DFT results

ordered Na0.5Li0.5NbO3 (space group #146), under an applied pressure of 3 GPa / RPBE / hole mass (harmonic mean over directions): 2.734 m_e
AuCl, 2D sheet, biaxially strained in plane by +0.5% / PBE+D3 (remark: doubtful) / hole mass (harmonic mean over directions): 0.564 m_e
GeSiN2O (space group #4) / PBE+U (remark: doubtful) / hole mass (harmonic mean over directions): 8.359 m_e
ordered Mg0.5Zn0.5Se (space group #160) / revPBE / hole mass (harmonic mean over directions): 0.382 m_e
SrPbTi2O6 (space group #25) / mBJ (remark: doubtful) / hole mass (harmonic mean over directions): 1.579 m_e
CHf2O6 (space group #5) / mBJ / hole mass (harmonic mean over directions): 2.916 m_e
AlGaZnO4 (space group R3m) / PBE+D3(BJ) (remark: doubtful) / hole mass (harmonic mean over directions): 1.188 m_e
HfZrO4 (space group Pmmn), at 3 GPa / DFT-PBE (remark: doubtful) / hole mass (harmonic mean over directions): 1.171 m_e
Ca2H3AsO6 (space group #189) / DFT-PBEsol (remark: doubtful: two programs disagree under PBEsol) / hole mass (harmonic mean over directions): 0.810 m_e / elastic constant C44: -64.11 GPa
Ag2TaSbO6 (space group #148) / DFT-r2SCAN / hole mass (harmonic mean over directions): 1.964 m_e
B12GeC2 (space group #8), uniaxially strained by -2.4% along [001] / DFT-PBEsol / hole mass (harmonic mean over directions): 0.745 m_e / energy relative to the unstrained cell: 7.115 meV/atom / uniaxial stress, positive in tension: -11.47 GPa
SnBiSbTe4, 2D sheet, biaxially strained in plane by +3% / WC / hole mass (harmonic mean over directions): 0.388 m_e / energy relative to the unstrained cell: 12.34 meV/atom / mean in-plane stress, positive in tension: 2.719 N/m
ordered Sc0.625Al0.375N (space group #166), under an applied pressure of 4 GPa / DFT-r2SCAN / hole mass (harmonic mean over directions): 0.446 m_e
Rb2AgSb (space group #63), biaxial ε_∥ = +0.8%, (100) plane / DFT-PBEsol (remark: doubtful) / hole mass (harmonic mean over directions): 2.047 m_e
ordered PbZr0.5Hf0.5O3 (space group #225), same cell size and shape as Pb2ZrTiO6 / DFT-PBE / hole mass (harmonic mean over directions): 0.421 m_e
Hf3GeO8 (space group #65), under an applied pressure of 6 GPa / DFT-PBEsol (remark: doubtful) / hole mass (harmonic mean over directions): 0.852 m_e
MoSSe (space group #187), biaxial ε_∥ = +1%, (0001) plane / DFT (LDA) / hole mass (harmonic mean over directions): 0.738 m_e / energy relative to the unstrained cell: 2.656 meV/atom / mean in-plane stress, positive in tension: 2.575 GPa
Be2ZnF6 (space group C222), +1.6% biaxial strain in the (001) plane / DFT-PBEsol / hole mass (harmonic mean over directions): 3.803 m_e / energy relative to the unstrained cell: 0.957 meV/atom / mean in-plane stress, positive in tension: 0.714 GPa
TiTeO4 (space group #65) / DFT-PBE / hole mass (harmonic mean over directions): 1.986 m_e
CsLu2CAs (space group #99) / DFT-PBE / hole mass (harmonic mean over directions): 0.659 m_e
Pb2ZrSnO6 (space group Amm2), -2.25% biaxial strain in the (100) plane / DFT-PBEsol / hole mass (harmonic mean over directions): 0.553 m_e / mean in-plane stress, positive in tension: -7.475 GPa
ordered In0.5Ga0.25Al0.25As (space group #25), (100) in-plane biaxial strain of -2.4%, no out-of-plane cell relaxation / DFT-PBE / hole mass (harmonic mean over directions): 0.114 m_e
Y2Sc4InN7 (space group #8) / DFT (LDA) / hole mass (harmonic mean over directions): 0.517 m_e
Sr2ZrO4 (space group #55), (010) in-plane biaxial strain of +1%, no out-of-plane cell relaxation / DFT-PBE / hole mass (harmonic mean over directions): 1.380 m_e / energy relative to the unstrained cell: 2.155 meV/atom / mean in-plane stress, positive in tension: 2.489 GPa